Computed values

formula; symmetry; system; theory; remark; result
zinc-blende GeSi; F-43m; interstitial H, ordered model, charge +1, no free-carrier scattering, 1e20 defects/cm³; r2SCAN + T-matrix and Boltzmann transport; "this method missed its lab check on dopants that give free carriers; the real, disordered material conducts heat much less well; rough, as an atom is too loosely held to be harmonic"; "mean phonon-defect scattering rate from the force-constant change alone (0.5 THz) 0.0019 ns⁻¹; mean phonon-defect scattering rate from the force-constant change alone (1 THz) 0.032 ns⁻¹; mean phonon-defect scattering rate from the force-constant change alone (1.5 THz) 0.22 ns⁻¹; mean phonon-defect scattering rate from the force-constant change alone (2 THz) 3.3 ns⁻¹; mean phonon-defect scattering rate from the force-constant change alone (3 THz) 43 ns⁻¹; mean phonon-defect scattering rate from the force-constant change alone (4 THz) 15 ns⁻¹"
4H-SiC; -; point defect Be_C, 4H structure, k site of the C sublattice, defect charge -2, 1e20 defects per cm³, phonon-carrier scattering excluded; HSE06 (partly with r2SCAN force constants) + T-matrix and Boltzmann transport; "the same calculation in r2SCAN missed its lab check on dopants that give free carriers; the defect's scattering is probably a little low; the change in the bonds probably reaches beyond the atoms calculated"; "mean phonon-defect scattering rate from the force-constant change alone (2 THz) 0.15 ns⁻¹; mean phonon-defect scattering rate from the force-constant change alone (3 THz) 0.78 ns⁻¹; mean phonon-defect scattering rate from the force-constant change alone (4 THz) 2.7 ns⁻¹; mean phonon-defect scattering rate from the force-constant change alone (6 THz) 23 ns⁻¹; mean phonon-defect scattering rate from the force-constant change alone (8 THz) 140 ns⁻¹; mean phonon-defect scattering rate from the force-constant change alone (12 THz) 110 ns⁻¹"
bixbyite In2O3; -; point defect Ag_In, indium site of C2 point symmetry, uncharged, [defect] = 1 × 10²⁶ m⁻³; HSE06 (partly with r2SCAN force constants) + T-matrix and Boltzmann transport; "the same calculation in r2SCAN missed its lab check; the change in the bonds probably reaches beyond the atoms calculated"; "mean phonon-defect scattering rate from the force-constant change alone (0.5 THz) 0.012 ns⁻¹; mean phonon-defect scattering rate from the force-constant change alone (1 THz) 0.18 ns⁻¹; mean phonon-defect scattering rate from the force-constant change alone (1.5 THz) 0.89 ns⁻¹; mean phonon-defect scattering rate from the force-constant change alone (2 THz) 3.1 ns⁻¹; mean phonon-defect scattering rate from the force-constant change alone (3 THz) 17 ns⁻¹; mean phonon-defect scattering rate from the force-constant change alone (4 THz) 31 ns⁻¹"
alpha-Al2O3; R-3c; point defect Co_Al, charge state 0, 1×10²⁰ defects per cm³; HSE06 (partly with r2SCAN force constants) + T-matrix and Boltzmann transport; the same calculation in r2SCAN missed its lab check; "mean phonon-defect scattering rate from the force-constant change alone (2 THz) 0.052 ns⁻¹; mean phonon-defect scattering rate from the force-constant change alone (3 THz) 0.28 ns⁻¹; mean phonon-defect scattering rate from the force-constant change alone (4 THz) 0.89 ns⁻¹; mean phonon-defect scattering rate from the force-constant change alone (6 THz) 4.7 ns⁻¹; mean phonon-defect scattering rate from the force-constant change alone (8 THz) 15 ns⁻¹; mean phonon-defect scattering rate from the force-constant change alone (12 THz) 35 ns⁻¹"